Computed values

With DFT-HSE06, we obtain for NbAg4 (space group #87) (on the lattice of NbPd4) a lowest optical phonon at the zone centre (negative if imaginary) of 145.3 cm⁻¹. With MACE-MPA-0 (machine-learned potential), we obtain for MgCd4O5 (space group I-4) (-0.75% uniaxial strain along [001]) a volume of 15.9 Å³/atom. With r2SCAN+D3(BJ), we obtain for BaZnF4 (space group Cmcm) a mean electronic relative permittivity of 2.448 and a long-wavelength refractive index (mean over directions) of 1.565. Experiment gives BaZnF4 (Cmc21) a refractive index of 1.5155 (single crystal, middle principal value, along polar a axis (A21am setting)). With DFT-PBEsol, we obtain for Zr3ZnAl2 (space group #123) a formation energy of -0.40 eV/atom.